First-principles data

## half-Heusler RuNbSb (space group F-43m, cubic)
DFT (r2SCAN) results
heat of formation: -0.53 eV/atom

## ScAuGe (space group P63mc)
DFT (LDA) results
heat of formation: -0.83 eV/atom

## MgKAs (space group P4/nmm, tetragonal)
DFT (r2SCAN) results
volume per atom: 26.8 Å³/atom

## Bi2Ca3O (space group Cmcm, orthorhombic), (0 2 1) face
r2SCAN+rVV10 results
γ_surf: 0.74 J m⁻²